Task: estimate the HSEsol result for the Pb3Sn2Se2Te3 (11-20) surface (R3m, no. 160) (slab thickness = 6.6 Å).
Answer: ionization potential 4.80 eV

Q: What does r²SCAN+SOC give for SrPt2In3 (Cmcm, no. 63)?
A: The density of states within about 0.4 eV of the Fermi level is 0.340 states/eV per atom.

Q: What does BLYP give for a neutral Pt antisite on the Ga site (Pt_Ga) (site 2 of 3) in Ca2PtZn3Ga4 (P-4m2, no. 115) (30-atom simulation cell)?
A: The density of states within about 0.4 eV of the Fermi level is 0.428 states/eV per atom.

Q: What does rev-vdW-DF2 give for neutral interstitial C (C_i) in LaRhPdSbAs (P4/nmm, no. 129) (30-atom simulation cell)?
A: The density of states within about 0.4 eV of the Fermi level is 0.440 states/eV per atom.